First-principles data

LaZr2NbO8 (I-4) was studied in DFT-PBEsol, where its effective mass of electrons equals 2.42 m₀.